Simulation summary

| crystal | space group | case | theory | remark | result |
|---|---|---|---|---|---|
| BaBiBrCa | R-3m | -4.5% uniaxial strain along [1-100], other dimensions held | hybrid DFT (HSE06) | - | calculated minimum direct band gap 2.503 eV |
| As2Bi6Sc3Y5 | R-3m | - | PET-OMAD-S+D3(BJ) (machine-learned potential) | without LO-TO splitting | ω_max(Γ) 241 cm⁻¹ |
| AsCl3Zn3 | Pm | - | revTPSS | - | directionally averaged hole effective mass (harmonic mean) 0.318 mₑ |
| ordered PbCdS1.5Se0.5 | Pmm2 | - | hybrid DFT (HSE06) | - | cell volume per atom 31.3 Å³/atom |
| ordered MgGeS1.5Se0.5 | R-3m | - | DFT (PBEsol) | - | cell volume per atom 19.0 Å³/atom |
| ordered Zr0.5Ti0.5GeO4 | I-4 | +2.4% biaxial strain in the (001) plane, other dimensions held | rigid-ion Morse (force field) | - | strain-induced change in total energy 22.49 meV atom⁻¹; mean in-plane stress (negative in compression) 13.28 GPa |
| ordered Cd0.8Hg0.2Te0.4Se0.6 | Cm | +1.5% biaxial strain in the (100) plane | DFT (r2SCAN) | - | length of lattice vector a 7.630 Å; unit-cell parameter b 4.536 Å; unit cell dimension c 18.68 Å; ρ_calc 5.921 g/cm³; ⟨d_NN⟩ 2.710 Å; smallest first-neighbour distance of mercury 2.707 Å |
| ReAu3Cu | C2/c | - | hybrid DFT (HSE06) | doubtful | cell volume per atom 16.2 Å³/atom |
| La5Ag4Cd | P4/mmm | - | MACE-MPA-0 (machine-learned potential) | - | cell volume per atom 28.6 Å³/atom |
| ordered SnS0.25Se0.25Te0.5 | Cmmm | - | vdW-DF-cx | - | cell volume per atom 29.4 Å³/atom |
| C6H8O4 | P1 | - | rVV10 | doubtful | directionally averaged hole effective mass (harmonic mean) 4.840 mₑ |
| B4Mn2W | Immm | +4.5% biaxial strain in the (010) plane | DFT (r2SCAN) | doubtful | strain-induced change in total energy 57.88 meV atom⁻¹; mean in-plane stress (negative in compression) 21.61 GPa |
| AsCd6K3P5Rb3 | P31m | - | DFT (r2SCAN) | - | calculated minimum direct band gap 0.584 eV |
| ZrVCu2Sn4 | P4mm | - | DFT (PBEsol) | - | cell volume per atom 18.5 Å³/atom |
| Mg3Y2CuAu | P1 | - | DFT (PBEsol) | - | E_f -0.33 eV atom⁻¹ |
| MgSe4Tl2 | P-42m | - | hybrid DFT (HSE06) | - | cell volume per atom 29.8 Å³/atom |
| Ru3Ta8Zn | P4/mmm | - | DFT (r2SCAN) | - | elastic modulus C33 312.7 GPa; elastic modulus C44 101.9 GPa; ν (Hill average) 0.397 |
| Ba3OP2Zn | P4/mmm | at 1.5 GPa | DFT (r2SCAN) | - | directionally averaged hole effective mass (harmonic mean) 0.364 mₑ |
| BaGd2Se3 | P-3m1 | on the lattice of BaLa2Se3 | DFT (PBEsol) | - | net spin moment 2.26 μB/atom |
| NiCo6In | P4/mmm | - | MACE-MPA-0 (machine-learned potential) | - | Hill-averaged shear modulus G_H 73.12 GPa; modulus of elasticity (Hill average) 191.9 GPa; elastic modulus C11 250.2 GPa; elastic modulus C12 147.3 GPa; elastic modulus C13 143.3 GPa; elastic modulus C33 186.7 GPa |
| Ag4Ge2HgO7 | Cc | - | DFT (r2SCAN) | - | average O-site bond length (4 nearest neighbors) 2.194 Å |
| Cu6AgAuZn4 | I4/mmm | - | r2SCAN+rVV10 | - | N(E) within ~0.4 eV of E_F 0.261 states/eV per atom |
| O6Pb2WZn | I4/m | - | SevenNet-0 (machine-learned potential) | - | cell volume per atom 13.4 Å³/atom |
| GaIn3NSb3 | Pm | - | r2SCAN+D3(BJ) | - | N(E) within ~0.2 eV of E_F 0.111 states/eV per atom |
| Al5NiRu4 | C2/m | -1.5% uniaxial strain along [010] | PET-MAD-S 1.6 (machine-learned potential) | - | strain-induced change in total energy 2.998 meV atom⁻¹; uniaxial normal stress (compression negative) -4.852 GPa |
| ScZn3AlO6 | R3m | - | hybrid DFT (HSE06) | - | length of lattice vector a 3.230 Å; unit cell dimension c 41.23 Å; ρ_calc 4.870 g/cm³; ⟨d_NN⟩ 1.952 Å; smallest first-neighbour distance of oxygen 1.865 Å; longest O–neighbour distance in the first coordination sphere 2.131 Å |
| ordered Mg0.5Zn0.5LaAl | Immm | - | DFT (r2SCAN) | - | cell volume per atom 25.0 Å³/atom |
| F6GeKRb | P312 | - | PBE0 | - | calculated energy band gap 8.92 eV |
| Cl4Li2Mn | I-4 | spins parallel | BEEF-vdW | - | net spin moment 0.71 μB/atom |
| ordered Zr0.5Ti0.5PdSi | P-4m2 | - | WC | - | directionally averaged hole effective mass (harmonic mean) 0.759 mₑ |
| δ-MoN | P6_3mc | at 5 GPa | DFT (r2SCAN) | - | dilatation ΔV/V -1.395 % |
| AgLaSeTe | R-3m | - | r2SCAN0 | - | calculated minimum direct band gap 3.122 eV |